DFT results

Q: What does PBEsol give for Al2NP (Pmc21)?
A: The bulk modulus is 128 GPa.

Task: estimate the HSE06 result for an AuFeO6Sr2(11-20) slab (R-3) (5.6 Å slab) (remark: not the ground state; doubtful: it includes the strain energy of another functional's geometry).
Answer: surface energy 0.77 J/m2

Q: What does PET-OMAD-S (machine-learned potential) give for CHf2Zr2 (C2/m)?
A: The bulk modulus is 105 GPa.

Q: What does r2SCAN give for a neutral antimony antisite on the tantalum site (Sb_Ta) in Sb2TaZr5 (C2/c) (calculated in a cell of 32 atoms)?
A: The mean outward shift of the defect site's first shell of neighbours is 0.052 Å and the largest shift of a host atom is 0.064 Å.